Computed values

Q: What does HSE06 give for Mn₃W₅ (I4/mmm, tetragonal) (remark: doubtful)?
A: The shear modulus (Hill average) is 72.38 GPa, the Young's modulus (Hill average) is 192.9 GPa, the elastic constant C11 is 295.7 GPa, the elastic constant C12 is 128.8 GPa, the elastic constant C13 is 148.7 GPa and the elastic constant C33 is 281.0 GPa.

Q: What does PET-MAD-S 1.6 (machine-learned potential) give for Sr₃N₂ (R3̄c, rhombohedral)?
A: The shear modulus (Hill average) is 25.26 GPa, the Young's modulus (Hill average) is 65.71 GPa, the elastic constant C11 is 93.84 GPa, the elastic constant C12 is 48.14 GPa, the elastic constant C13 is 31.16 GPa and the elastic constant C33 is 88.38 GPa.

Task: estimate the MACE-MPA-0 (machine-learned potential) result for GaCo₄Ru₃ (P4/mmm, tetragonal).
Answer: shear modulus (Hill average) 102.5 GPa, Young's modulus (Hill average) 265.2 GPa, elastic constant C11 329.9 GPa, elastic constant C12 164.0 GPa, elastic constant C13 164.6 GPa and elastic constant C33 288.6 GPa

Q: What does PET-OMat-S (machine-learned potential) give for AlRuCo (P3m1, trigonal)?
A: The shear modulus (Hill average) is 84.46 GPa, the Young's modulus (Hill average) is 217.0 GPa, the elastic constant C11 is 280.4 GPa, the elastic constant C12 is 128.8 GPa, the elastic constant C13 is 88.12 GPa and the elastic constant C33 is 338.8 GPa.

Task: estimate the MACE-MPA-0 (machine-learned potential) result for InFe₂Hf₂ (P4/mbm, tetragonal).
Answer: shear modulus (Hill average) 53.27 GPa, Young's modulus (Hill average) 137.7 GPa, elastic constant C11 185.6 GPa, elastic constant C12 82.89 GPa, elastic constant C13 87.83 GPa and elastic constant C33 125.2 GPa

Q: What does MACE-MPA-0 (machine-learned potential) give for SnBa₂O₂S₂ (P2₁/m, monoclinic)?
A: The shear modulus (Hill average) is 13.98 GPa, the Young's modulus (Hill average) is 37.03 GPa, the Poisson's ratio (Hill average) is 0.325, the longitudinal speed of sound in a polycrystal is 3.377 km/s, the transverse speed of sound in a polycrystal is 1.721 km/s and the elastic Debye temperature is 197.4 K.

Q: What does r2SCAN give for LaGeNbO6 (P-31c)?
A: The shear modulus (Hill average) is 57.16 GPa, the Young's modulus (Hill average) is 152.4 GPa, the elastic constant C11 is 281.4 GPa, the elastic constant C12 is 140.8 GPa and the elastic constant C13 is 99.25 GPa.

Task: estimate the optB88-vdW result for ZnCl₂ (R3̄m, rhombohedral).
Answer: shear modulus (Hill average) 12.13 GPa, Young's modulus (Hill average) 31.62 GPa, elastic constant C11 78.32 GPa, elastic constant C12 24.31 GPa and elastic constant C13 9.98 GPa

Q: What does PET-OMat-S (machine-learned potential) give for Sr4BaS5 (I4/mmm)?
A: The shear modulus (Hill average) is 29.87 GPa, the Young's modulus (Hill average) is 73.59 GPa, the elastic constant C11 is 83.40 GPa, the elastic constant C12 is 36.02 GPa, the elastic constant C13 is 17.81 GPa and the elastic constant C33 is 101.8 GPa.

Q: What does EAM (force field) give for Pd₉Co₂Mg (I4/mmm, tetragonal)?
A: The shear modulus (Hill average) is 46.04 GPa, the Young's modulus (Hill average) is 127.3 GPa, the elastic constant C11 is 242.1 GPa, the elastic constant C12 is 121.2 GPa, the elastic constant C13 is 170.7 GPa and the elastic constant C33 is 222.7 GPa.

Task: estimate the PET-MAD-S 1.6 (machine-learned potential) result for HgLi₂GeS₂Se₂ (Fmm2, orthorhombic).
Answer: shear modulus (Hill average) 18.39 GPa, Young's modulus (Hill average) 47.64 GPa, Poisson's ratio (Hill average) 0.295, longitudinal speed of sound in a polycrystal 3.711 km/s, transverse speed of sound in a polycrystal 2.000 km/s and elastic Debye temperature 233.8 K

Task: estimate the SevenNet-l3i5 (machine-learned potential) result for GaTlF₆ (R3̄, rhombohedral) (in the unit cell of InGaF₆).
Answer: shear modulus (Hill average) 24.53 GPa, Young's modulus (Hill average) 58.53 GPa, elastic constant C11 57.11 GPa, elastic constant C12 -0.31 GPa, elastic constant C13 31.78 GPa and elastic constant C33 78.13 GPa